Computed values

ωB97X-D3(BJ) gives an intermediate of the proton-transfer (protolysis) reaction IrF6 + PH3 → Ir(PH2)F5 + HF in the gas phase (quartet, whose only reacting bonds are the old Ir-F and the new H-F) a Ir-F distance (bond that the reaction breaks) of 2.09 Å, a Ir-F Mayer bond order (bond that the reaction breaks) of 0.36, a H-P distance (bond that the reaction breaks) of 1.94 Å, a H-P Mayer bond order (bond that the reaction breaks) of 0.30, a Ir-P distance (bond that the reaction forms) of 4.03 Å and a Ir-P Mayer bond order (bond that the reaction forms) of 0.00.